Computed values

At the HSE06-D3(BJ)//r2SCAN+rVV10 with a ωB97M-V cluster correction level, the etch step (*O)3SiF + HF(g) + H2O(g) → (*O)2SiF2 + *OH + H2O(g) (HF breaking the Si-O back bond, with H2O as the proton's relay; biaxially strained by -2%) on (101)-oriented α-cristobalite SiO₂ with 4.9 single surface silanol groups per square nanometer (A_cell = 1.57 nm²) (remark: not checked against measurements; a better way to the gas may need less) shows an E_des of the gaseous product of 0.68 eV. At the HSE06-D3(BJ)//r2SCAN+rVV10 with a ωB97M-V cluster correction level, the etch step (*Si)(*SiF)2SiF + H2O(g) → (*Si)(*SiF)2Si(OH) + HF(g) (H2O replacing F) on F/Si(110) at a coverage of one F on every top-layer Si atom (A_cell = 1.25 nm²) (remark: not checked against measurements; includes a rearrangement after desorption) shows an E_des of the gaseous product of -0.28 eV. According to r2SCAN+rVV10, the etch step *Al + *OH + HCl(g) → *Al-Cl + H2O(g) (HCl turning OH into H2O) on alpha-Al₂O₃(11̄02) bearing 4.1 terminal OH/nm² and 4.1 bridging OH/nm² (A_cell = 1.22 nm²) (remark: not checked against measurements; a better way to the gas may need less) has an E_des of the gaseous product of 1.68 eV. At the HSE06-D3(BJ)//r2SCAN+rVV10 with a ωB97M-V cluster correction level, the etch step (*C)3CH + O(g) → (*C)3C• + OH(g) (O• taking H) on C(111):H diamond surface, one H per top C atom (0.88 nm² slab cell) (remark: not checked against measurements; other bonds change too) shows an energy to desorb the gaseous product of 4.43 eV.